First-principles data

formula  system  functional  remark  result
Si(111):H (1 H per top Si)  etch step (*Si)GeCl3 → *SiCl + GeCl2(g) (GeCl2 leaving), periodic slab with a lateral area of 1.15 nm²  HSE06-D3(BJ)//r2SCAN+rVV10 with a ωB97M-V cluster correction  r2SCAN+rVV10 missed its lab check on barriers  activation barrier 1.26 eV; reverse barrier (from the adsorbed products) 0.98 eV
amorphous SiO2 surface bearing 1.4 free OH groups per square nanometer  etch step (*O)3Si(OH) + HF(g) → (*O)2SiF(OH) + *OH (HF breaking the Si-O back bond, with a neighbouring group of the surface as the proton's relay), scission of the 1.63 Å bond at the Si with starting Si-O bonds of 1.62, 1.63, 1.65 and 1.66 Å, in-plane cell area 1.45 nm²  HSE06-D3(BJ)//r2SCAN+rVV10  r2SCAN+rVV10 missed its lab check on barriers; one patch of a glass that a learned potential made; one site of one small amorphous model; other bonds change too; the surface is metastable, as it has a lower form  activation barrier (from the adsorbed state) 1.43 eV; transition-state energy (relative to the separated reactants) 1.07 eV; reverse barrier 2.42 eV